According to r2SCAN+rVV10 on rev-vdW-DF2 geometries, an ordered monolayer of the phosphonic acid C18H39O3P (R-PO(OH)2 → RPO3H* + H*, R = octadecyl, H* on a surface anion) on uncovered (110) surface of TiO2 with the rutile structure (remark: not checked against measurements; sensitive to the slab's thickness; a small difference, which magnifies errors; at one density or more, protons moved, so the layer isn't quite the equation's product) has a reaction energy per added molecule (on going from 2.61 to 3.49 per nm², negative if favourable) of -3.5 eV.